First-principles data

With r2SCAN+rVV10, we obtain for the reaction Mo(CO)6 → MoC6O6(NH2)* (in which the surface's Si-N bond parts, with what it took from the surface in brackets) at a full inhibitor layer of 2,2,6,6-tetramethyl-3,5-heptanedione (enol) (bound by Hthd + NH2* → C11H19O2* + NH3; 1.7 per nm²), less one molecule per cell, on amorphous Si3N4 with surface densities of 4.3 NH2 and 4.3 NH per nm² (1.16 nm² surface unit cell) (remark: one patch of a glass that a learned potential made; the reference layer relaxed to a lower form; the slab has a lower form) a reacting O–Si bond distance at the saddle point of 2.21 angstrom, a reacting C–N bond distance at the saddle point of 1.49 angstrom and a reacting Si–N bond distance at the saddle point of 2.00 angstrom.